Relaxed structures from a DFT study of Te on Ge's site at the 30° Shockley partial in Ge (Fd-3m)

They can include metastable forms and reference structures, such as a clean host or a free molecule. Learned potentials proposed many of the starting structures, and made any amorphous part.

The defect in the dipole's cell (Ge575Te, charge +2), relaxed in r2SCAN:
576
Lattice="21.4749 -19.7064 0.976 20.3655 19.7064 -0.8394 0 0 16.0607" pbc="T T T"
Ge 12.516 9.418 -0.337
Ge 28.769 10.257 -0.281
Ge 17.224 6.143 -0.162
Ge 26.487 6.968 -0.191
Ge 26.47 9.417 -0.199
Ge 14.855 10.228 -0.216
Ge 14.887 12.697 -0.193
Ge 21.936 2.86 -0.052
Ge 17.277 3.686 -0.093
Ge 24.236 3.689 -0.081
Ge 24.183 6.142 -0.135
Ge 19.544 6.958 -0.134
Ge 19.527 9.415 -0.149
Ge 21.845 10.234 -0.145
Ge 21.855 12.692 -0.116
Ge 17.225 13.51 -0.125
Ge 24.169 13.514 -0.144
Ge 24.207 15.97 -0.078
Ge 17.29 15.971 -0.048
Ge 19.628 16.806 -0.024
Ge 19.742 -0.417 0.089
Ge 15.197 0.405 0.073
Ge 22.041 0.405 0.067
Ge 12.933 -0.429 0.152
Ge 12.969 -2.899 0.285
Ge 26.879 -2.872 0.263
Ge 29.326 -6.953 0.423
Ge 31.656 -3.605 0.449
Ge 10.747 -6.299 0.458
Ge 31.667 -6.106 0.528
Ge 10.74 -3.893 0.457
Ge 8.41 -7.018 0.584
Ge 6.142 -2.894 0.7
Ge 34.048 -2.905 0.866
Ge 6.205 -0.409 0.875
Ge 3.949 0.428 0.973
Ge 41.304 -0.429 1.108
Ge 39.021 0.422 1.166
Ge 4.236 2.886 1.2
Ge 34.53 -0.482 1.274
Ge 6.605 3.686 1.28
Ge 6.649 6.153 1.367
Ge 34.622 3.789 1.472
Ge 34.593 6.236 1.531
Ge 8.998 6.936 1.58
Ge 11.347 10.259 1.642
Ge 32.26 3.223 1.685
Ge 13.712 6.134 1.747
Ge 29.951 7.018 1.673
Ge 29.944 9.459 1.696
Ge 9.599 -0.653 1.791
Ge 11.434 2.809 1.752
Ge 13.754 3.669 1.832
Ge 27.66 6.168 1.807
Ge 16.04 6.956 1.829
Ge 16.031 9.419 1.807
Ge 25.311 10.23 1.818
Ge 25.314 12.679 1.844
Ge 18.455 2.862 1.939
Ge 25.404 2.867 1.929
Ge 20.766 3.681 1.944
Ge 27.691 3.714 1.858
Ge 20.71 6.137 1.884
Ge 23.021 6.957 1.873
Ge 23.001 9.411 1.859
Ge 18.36 10.233 1.855
Ge 18.38 12.694 1.886
Ge 20.704 13.515 1.902
Ge 29.883 -0.487 2.014
Ge 25.546 0.413 2.026
Ge 20.758 15.974 1.976
Ge 23.079 16.806 1.955
Ge 16.284 -0.419 2.134
Ge 23.245 -0.421 2.066
Ge 11.748 0.383 2.132
Ge 18.582 0.408 2.093
Ge 18.775 -16.812 2.186
Ge 21.098 -15.983 2.168
Ge 21.143 -13.524 2.244
Ge 21.063 -3.691 2.21
Ge 16.42 -2.874 2.225
Ge 23.375 -2.874 2.216
Ge 16.542 -12.676 2.301
Ge 23.47 -12.708 2.261
Ge 16.528 -10.226 2.329
Ge 23.48 -10.247 2.295
Ge 18.842 -9.415 2.29
Ge 25.81 -9.438 2.344
Ge 18.812 -6.961 2.278
Ge 25.791 -6.974 2.323
Ge 14.173 -6.161 2.345
Ge 21.125 -6.146 2.268
Ge 14.127 -3.708 2.291
Ge 28.059 -3.698 2.32
Te 32.256 0.624 2.342
Ge 28.123 -6.164 2.405
Ge 9.581 -3.008 2.431
Ge 30.402 -2.882 2.409
Ge 30.492 -10.284 2.511
Ge 11.896 -9.453 2.453
Ge 11.881 -7.014 2.478
Ge 32.845 -6.96 2.574
Ge 7.254 -6.214 2.61
Ge 7.277 -3.776 2.653
Ge 35.196 -6.186 2.783
Ge 7.579 0.375 2.799
Ge 35.252 -3.718 2.877
Ge 37.618 -2.906 2.947
Ge 2.836 -0.428 2.974
Ge 0.553 0.418 3.035
Ge 37.921 -0.448 3.173
Ge 35.672 0.428 3.3
Ge 7.802 2.822 3.27
Ge 35.712 2.913 3.453
Ge 10.176 6.078 3.624
Ge 33.436 7.023 3.566
Ge 10.173 3.582 3.685
Ge 31.07 3.902 3.728
Ge 31.094 6.318 3.698
Ge 12.511 6.933 3.726
Ge 12.516 9.418 3.681
Ge 28.785 10.243 3.733
Ge 26.497 6.974 3.824
Ge 26.476 9.425 3.815
Ge 14.854 10.232 3.803
Ge 14.879 12.704 3.834
Ge 14.948 2.853 3.884
Ge 28.844 2.903 3.867
Ge 17.27 3.678 3.924
Ge 24.243 3.687 3.936
Ge 17.217 6.138 3.854
Ge 24.193 6.142 3.878
Ge 19.539 6.955 3.882
Ge 19.526 9.413 3.865
Ge 21.844 10.234 3.869
Ge 21.862 12.693 3.897
Ge 17.218 13.511 3.897
Ge 24.179 13.515 3.868
Ge 24.228 15.973 3.932
Ge 28.881 0.438 4.048
Ge 21.943 2.861 3.962
Ge 17.276 15.972 3.983
Ge 19.612 16.805 3.999
Ge 19.788 -0.415 4.09
Ge 26.616 -0.424 4.097
Ge 15.072 0.402 4.122
Ge 22.085 0.408 4.068
Ge 22.226 -16.817 4.168
Ge 17.656 -15.97 4.221
Ge 24.565 -15.987 4.193
Ge 17.591 -3.694 4.232
Ge 24.55 -3.701 4.249
Ge 19.893 -2.869 4.206
Ge 12.765 -0.454 4.231
Ge 17.679 -13.512 4.291
Ge 24.621 -13.527 4.273
Ge 19.996 -12.697 4.262
Ge 26.961 -12.718 4.34
Ge 19.995 -10.239 4.295
Ge 15.371 -9.415 4.348
Ge 22.316 -9.426 4.299
Ge 15.345 -6.966 4.34
Ge 22.289 -6.968 4.286
Ge 24.612 -6.159 4.316
Ge 17.651 -6.147 4.287
Ge 12.971 -2.901 4.307
Ge 26.866 -2.873 4.295
Ge 13.07 -10.251 4.429
Ge 26.984 -10.249 4.366
Ge 29.328 -6.958 4.443
Ge 29.325 -9.441 4.489
Ge 10.699 -6.169 4.482
Ge 31.671 -6.116 4.543
Ge 10.683 -3.707 4.489
Ge 31.683 -3.621 4.497
Ge 8.406 -7.016 4.599
Ge 6.186 -2.925 4.706
Ge 6.403 -0.459 4.821
Ge 34.072 -2.886 4.878
Ge 4.101 0.407 4.937
Ge 41.238 -0.43 5.167
Ge 38.955 0.419 5.248
Ge 32.307 0.645 5.238
Ge 4.258 2.876 5.204
Ge 34.468 -0.454 5.254
Ge 6.619 3.677 5.275
Ge 6.658 6.147 5.372
Ge 34.603 3.8 5.485
Ge 32.299 3.049 5.636
Ge 34.598 6.236 5.55
Ge 9.003 6.934 5.59
Ge 29.944 7.03 5.747
Ge 29.942 9.467 5.737
Ge 11.346 10.261 5.658
Ge 11.403 2.792 5.782
Ge 13.701 6.122 5.767
Ge 27.654 6.167 5.829
Ge 16.033 6.947 5.845
Ge 16.029 9.412 5.821
Ge 25.31 10.227 5.834
Ge 13.737 3.651 5.852
Ge 27.688 3.714 5.881
Ge 20.712 6.137 5.896
Ge 23.023 6.956 5.884
Ge 23 9.409 5.872
Ge 18.359 10.228 5.869
Ge 18.384 12.689 5.898
Ge 25.308 12.675 5.865
Ge 20.709 13.513 5.913
Ge 30.205 -0.405 5.989
Ge 18.459 2.862 5.951
Ge 25.4 2.868 5.954
Ge 20.769 3.682 5.957
Ge 20.766 15.972 5.984
Ge 23.09 16.807 5.961
Ge 16.322 -0.421 6.099
Ge 23.209 -0.422 6.113
Ge 18.611 0.409 6.074
Ge 25.495 0.414 6.098
Ge 18.763 -16.814 6.216
Ge 21.088 -15.982 6.191
Ge 21.059 -3.692 6.228
Ge 16.425 -2.875 6.231
Ge 23.369 -2.875 6.236
Ge 21.137 -13.523 6.264
Ge 16.542 -12.673 6.314
Ge 23.464 -12.703 6.281
Ge 16.53 -10.224 6.345
Ge 23.48 -10.242 6.311
Ge 18.841 -9.414 6.308
Ge 18.81 -6.961 6.298
Ge 25.799 -6.967 6.34
Ge 21.122 -6.147 6.287
Ge 14.134 -3.711 6.311
Ge 28.085 -3.679 6.339
Ge 11.575 0.357 6.255
Ge 11.897 -9.457 6.442
Ge 25.811 -9.431 6.362
Ge 11.886 -7.02 6.44
Ge 14.179 -6.164 6.353
Ge 28.132 -6.148 6.42
Ge 30.424 -2.839 6.422
Ge 30.493 -10.286 6.526
Ge 32.839 -6.959 6.598
Ge 7.247 -6.221 6.631
Ge 9.549 -2.998 6.58
Ge 7.255 -3.785 6.702
Ge 35.184 -6.17 6.809
Ge 35.231 -3.7 6.911
Ge 2.904 -0.426 6.93
Ge 7.393 0.413 6.923
Ge 37.591 -2.893 6.972
Ge 0.619 0.418 7.004
Ge 37.753 -0.424 7.233
Ge 9.53 -0.647 7.255
Ge 7.766 2.845 7.303
Ge 35.453 0.455 7.361
Ge 35.668 2.921 7.475
Ge 10.167 6.082 7.644
Ge 33.434 7.026 7.583
Ge 10.155 3.589 7.707
Ge 31.134 3.731 7.721
Ge 31.137 6.191 7.705
Ge 12.506 6.934 7.743
Ge 12.516 9.417 7.695
Ge 28.768 10.26 7.75
Ge 26.487 6.968 7.843
Ge 26.47 9.417 7.831
Ge 14.855 10.229 7.815
Ge 14.885 12.698 7.84
Ge 14.963 2.853 7.896
Ge 28.854 2.902 7.88
Ge 17.277 3.685 7.937
Ge 17.224 6.143 7.868
Ge 24.183 6.143 7.895
Ge 19.545 6.957 7.897
Ge 19.527 9.415 7.881
Ge 21.845 10.233 7.885
Ge 21.855 12.691 7.914
Ge 17.224 13.511 7.904
Ge 24.169 13.514 7.886
Ge 29.027 0.456 7.996
Ge 21.936 2.86 7.979
Ge 24.236 3.69 7.954
Ge 17.288 15.972 7.983
Ge 24.208 15.97 7.952
Ge 19.626 16.806 8.005
Ge 19.739 -0.417 8.119
Ge 26.733 -0.42 8.076
Ge 15.198 0.405 8.103
Ge 22.036 0.405 8.098
Ge 22.24 -16.817 8.176
Ge 17.626 -15.976 8.243
Ge 24.578 -15.989 8.196
Ge 17.583 -3.691 8.25
Ge 19.885 -2.871 8.223
Ge 12.934 -0.428 8.183
Ge 17.667 -13.517 8.31
Ge 24.628 -13.529 8.281
Ge 19.986 -12.7 8.28
Ge 26.969 -12.726 8.35
Ge 19.995 -10.241 8.311
Ge 22.316 -9.425 8.316
Ge 22.294 -6.967 8.3
Ge 24.617 -6.153 8.33
Ge 17.64 -6.146 8.304
Ge 24.557 -3.694 8.262
Ge 12.969 -2.899 8.316
Ge 26.878 -2.87 8.306
Ge 26.986 -10.254 8.38
Ge 13.052 -10.234 8.447
Ge 15.364 -9.421 8.364
Ge 15.334 -6.971 8.358
Ge 29.324 -9.441 8.504
Ge 29.325 -6.957 8.46
Ge 10.747 -6.298 8.488
Ge 10.741 -3.893 8.487
Ge 31.671 -3.609 8.512
Ge 8.41 -7.016 8.613
Ge 31.662 -6.105 8.562
Ge 6.143 -2.895 8.73
Ge 34.04 -2.84 8.909
Ge 6.206 -0.41 8.904
Ge 3.951 0.428 9.002
Ge 41.299 -0.428 9.134
Ge 39.016 0.42 9.197
Ge 4.237 2.886 9.23
Ge 6.605 3.686 9.31
Ge 34.259 -0.39 9.369
Ge 6.649 6.153 9.398
Ge 34.565 3.78 9.52
Ge 34.589 6.218 9.567
Ge 8.998 6.936 9.61
Ge 29.949 7.026 9.709
Ge 29.942 9.463 9.726
Ge 11.347 10.261 9.672
Ge 9.6 -0.653 9.821
Ge 11.434 2.81 9.783
Ge 32.263 3.006 9.751
Ge 13.712 6.134 9.778
Ge 27.661 6.164 9.837
Ge 16.032 9.418 9.836
Ge 25.312 10.23 9.849
Ge 13.754 3.669 9.863
Ge 27.696 3.711 9.898
Ge 20.71 6.137 9.914
Ge 16.041 6.955 9.859
Ge 23.021 6.957 9.904
Ge 23.001 9.411 9.889
Ge 18.36 10.233 9.885
Ge 18.38 12.694 9.914
Ge 25.314 12.679 9.874
Ge 20.705 13.515 9.931
Ge 18.455 2.862 9.969
Ge 25.407 2.868 9.96
Ge 20.766 3.682 9.974
Ge 20.759 15.973 10.004
Ge 23.08 16.806 9.984
Ge 23.239 -0.421 10.097
Ge 30.088 -0.399 10.061
Ge 18.582 0.408 10.123
Ge 25.534 0.413 10.062
Ge 18.773 -16.814 10.219
Ge 21.095 -15.983 10.198
Ge 21.062 -3.691 10.241
Ge 23.373 -2.874 10.247
Ge 16.283 -0.419 10.165
Ge 11.748 0.383 10.163
Ge 21.142 -13.525 10.275
Ge 16.531 -12.679 10.333
Ge 23.469 -12.708 10.292
Ge 23.48 -10.247 10.325
Ge 18.839 -9.416 10.321
Ge 18.811 -6.962 10.309
Ge 21.124 -6.147 10.299
Ge 14.127 -3.707 10.321
Ge 16.42 -2.874 10.255
Ge 16.527 -10.23 10.36
Ge 25.81 -9.436 10.374
Ge 25.794 -6.973 10.354
Ge 14.173 -6.16 10.375
Ge 28.123 -6.153 10.437
Ge 28.078 -3.688 10.354
Ge 30.397 -2.828 10.433
Ge 32.237 0.645 10.373
Ge 30.493 -10.284 10.541
Ge 11.895 -9.45 10.485
Ge 11.882 -7.013 10.508
Ge 9.582 -3.009 10.462
Ge 32.845 -6.959 10.604
Ge 7.254 -6.214 10.64
Ge 7.277 -3.776 10.684
Ge 35.194 -6.173 10.81
Ge 7.578 0.375 10.83
Ge 35.247 -3.707 10.892
Ge 37.613 -2.9 10.972
Ge 2.838 -0.428 11.002
Ge 0.556 0.417 11.059
Ge 37.899 -0.442 11.192
Ge 35.647 0.406 11.277
Ge 7.802 2.822 11.3
Ge 35.707 2.89 11.465
Ge 33.429 7.025 11.59
Ge 10.173 3.582 11.716
Ge 31.092 3.896 11.715
Ge 10.177 6.078 11.654
Ge 31.094 6.302 11.72
Ge 12.517 9.418 11.71
Ge 12.511 6.934 11.757
Ge 26.476 9.425 11.846
Ge 14.854 10.233 11.831
Ge 28.785 10.245 11.763
Ge 14.948 2.853 11.915
Ge 28.866 2.895 11.894
Ge 17.217 6.138 11.885
Ge 24.194 6.143 11.908
Ge 19.539 6.955 11.913
Ge 26.497 6.975 11.852
Ge 19.526 9.414 11.895
Ge 21.845 10.235 11.899
Ge 14.88 12.704 11.854
Ge 21.862 12.693 11.927
Ge 17.219 13.512 11.925
Ge 24.179 13.514 11.899
Ge 28.894 0.425 12.031
Ge 21.943 2.862 11.992
Ge 17.27 3.678 11.955
Ge 24.243 3.688 11.964
Ge 17.278 15.972 12.001
Ge 24.228 15.973 11.962
Ge 19.614 16.805 12.027
Ge 19.787 -0.415 12.121
Ge 26.633 -0.418 12.114
Ge 22.083 0.408 12.099
Ge 22.227 -16.817 12.195
Ge 17.643 -15.972 12.248
Ge 24.566 -15.987 12.222
Ge 19.893 -2.869 12.236
Ge 15.073 0.402 12.153
Ge 17.677 -13.516 12.318
Ge 24.622 -13.526 12.302
Ge 19.993 -12.698 12.292
Ge 19.995 -10.24 12.324
Ge 22.315 -9.426 12.329
Ge 22.29 -6.968 12.316
Ge 24.612 -6.157 12.345
Ge 17.651 -6.147 12.317
Ge 17.591 -3.694 12.263
Ge 24.552 -3.7 12.277
Ge 12.971 -2.901 12.338
Ge 26.866 -2.866 12.316
Ge 12.765 -0.454 12.262
Ge 26.962 -12.717 12.37
Ge 26.985 -10.248 12.396
Ge 15.369 -9.415 12.377
Ge 15.345 -6.966 12.37
Ge 13.069 -10.252 12.458
Ge 29.325 -9.438 12.519
Ge 29.332 -6.955 12.469
Ge 10.699 -6.168 12.513
Ge 10.683 -3.706 12.52
Ge 31.687 -3.61 12.502
Ge 8.406 -7.014 12.63
Ge 31.671 -6.104 12.568
Ge 6.186 -2.925 12.736
Ge 34.078 -2.868 12.895
Ge 6.402 -0.459 12.851
Ge 32.314 0.636 12.941
Ge 4.1 0.407 12.968
Ge 34.45 -0.433 13.243
Ge 41.246 -0.431 13.192
Ge 4.258 2.876 13.234
Ge 38.965 0.419 13.251
Ge 6.619 3.677 13.306
Ge 6.658 6.147 13.402
Ge 34.591 3.796 13.485
Ge 32.304 2.99 13.604
Ge 34.597 6.23 13.568
Ge 9.003 6.935 13.62
Ge 11.346 10.263 13.688
Ge 11.403 2.792 13.813
Ge 13.701 6.122 13.797
Ge 29.944 7.031 13.759
Ge 16.029 9.412 13.85
Ge 29.942 9.467 13.767
Ge 30.271 -0.376 13.941
Ge 13.736 3.651 13.883
Ge 27.69 3.714 13.888
Ge 20.713 6.138 13.927
Ge 27.654 6.167 13.857
Ge 16.033 6.947 13.875
Ge 23.024 6.957 13.914
Ge 23 9.41 13.903
Ge 18.359 10.228 13.899
Ge 25.31 10.227 13.865
Ge 18.384 12.689 13.927
Ge 25.308 12.676 13.895
Ge 20.709 13.514 13.943
Ge 18.46 2.863 13.982
Ge 25.402 2.87 13.981
Ge 20.769 3.682 13.987
Ge 20.766 15.972 14.013
Ge 23.09 16.807 13.991
Ge 16.322 -0.421 14.131
Ge 23.213 -0.421 14.142
Ge 18.611 0.409 14.106
Ge 25.5 0.415 14.109
Ge 18.767 -16.814 14.234
Ge 21.091 -15.981 14.219
Ge 21.139 -13.522 14.292
Ge 16.539 -12.674 14.339
Ge 23.465 -12.701 14.31
Ge 23.482 -10.24 14.341
Ge 18.841 -9.414 14.337
Ge 18.81 -6.961 14.328
Ge 21.123 -6.147 14.316
Ge 14.133 -3.711 14.342
Ge 21.059 -3.692 14.258
Ge 16.425 -2.875 14.262
Ge 23.369 -2.874 14.262
Ge 11.574 0.357 14.286
Ge 16.53 -10.225 14.373
Ge 25.813 -9.429 14.391
Ge 25.802 -6.963 14.367
Ge 14.179 -6.163 14.383
Ge 28.135 -6.141 14.444
Ge 28.092 -3.67 14.358
Ge 30.426 -2.809 14.418
Ge 11.897 -9.456 14.47
Ge 11.886 -7.02 14.471
Ge 30.494 -10.285 14.555
Ge 32.84 -6.956 14.618
Ge 9.549 -2.998 14.611
Ge 7.247 -6.221 14.663
Ge 7.254 -3.785 14.733
Ge 35.188 -6.177 14.833
Ge 35.244 -3.707 14.908
Ge 37.602 -2.897 14.996
Ge 2.903 -0.425 14.962
Ge 0.618 0.418 15.033
Ge 7.392 0.413 14.954
Ge 37.793 -0.43 15.249
Ge 9.529 -0.646 15.286
Ge 35.506 0.474 15.286
Ge 7.766 2.845 15.334
Ge 35.682 2.934 15.465
Ge 33.437 7.024 15.599
Ge 10.154 3.589 15.737
Ge 31.122 3.727 15.654
Ge 10.167 6.082 15.674
Ge 31.137 6.195 15.722
Ge 12.505 6.934 15.773
Ge 29.039 0.461 15.93
Ge 14.963 2.853 15.926
Ge 28.844 2.909 15.901
Ge 26.737 -0.419 16.092
Ge 22.241 -16.817 16.204
Ge 24.579 -15.989 16.227
Ge 17.641 -15.971 16.265
Ge 17.671 -13.513 16.333
Ge 24.629 -13.528 16.31
Ge 19.99 -12.698 16.309
Ge 19.997 -10.24 16.339
Ge 22.317 -9.424 16.345
Ge 22.295 -6.965 16.33
Ge 17.64 -6.146 16.334
Ge 17.583 -3.691 16.28
Ge 24.555 -3.694 16.29
Ge 19.886 -2.871 16.253
Ge 26.97 -12.725 16.38
Ge 26.987 -10.252 16.409
Ge 15.364 -9.421 16.392
Ge 15.334 -6.971 16.388
Ge 24.619 -6.153 16.358
Ge 13.052 -10.234 16.475
Ge 29.326 -9.439 16.533
